Calculations on CsCNSe in Pnma with SCAN+rVV10 (remark: doubtful) yield a hole effective mass mh* harmonically averaged over directions of 3.139 m_0. Calculations on SrPdNiSb2 in P4/nmm with TASK yield a D(E) averaged from about 0.2 eV below to about 0.2 eV above EF of 0.462 states/eV per atom. With mBEEF, we obtain for the C_N defect (site 7 of 7) in Ga4Al3N7 in R3m (with 14.3% carbon) (remark: doubtful) a net spin magnetic moment per cell of 0.240 μB and a highest spin magnetic moment among all atomic sites of 0.116 μB. Calculations on the (10-10) face of Mn2Rh3Sb in P-3m1 (film thickness 11.3 Å) with HSEsol yield a net magnetic moment μ of 1.59 μ_B/atom. With r2SCAN, we obtain for the (11-20) face of MgGa in P-6m2 (film thickness 7.9 Å) a D(E) averaged from about 0.2 eV below to about 0.2 eV above EF of 0.372 states/eV per atom. With N12, we obtain for the H_i[0] defect in CaRuO4 in I41/amd (48-atom supercell) a theoretical largest eigenvalue gap in the neighborhood of the Fermi level of 0.461 eV and a theoretical energy gap between occupied and unoccupied states of 0.461 eV. Calculations on the Va_Sr[0] defect (7-fold site) in Sr2PtI in P21/m (32-atom supercell) with r2SCAN yield a D(E) averaged from about 0.4 eV below to about 0.4 eV above EF of 0.346 states/eV per atom. Calculations on the (110) surface of Pd2InGa in P4/mmm (10.9 Å film) with vdW-DF-cx yield a D(E) averaged from about 0.2 eV below to about 0.2 eV above EF of 0.369 states/eV per atom.